cubic O3SrTi (Pm-3m, no. 221), hydrogen interstitial by HSE06 (remark: The perfect crystal gains by a distortion that a defect or a carrier set off in another calculation, so it is probably unstable at 0 K, and these numbers are for the undistorted form) => (+/0) defect level above the top of the valence band 3.34 eV, (+/0) defect level below the bottom of the conduction band 0.00 eV
tetragonal MgMoO6Sr2, antisite magnesium on the strontium sublattice by r2SCAN with HSE06 band edges => number of unpaired electrons (q = +3) 1, number of unpaired electrons (q = +2) 0.00, number of unpaired electrons (q = 0) 0.00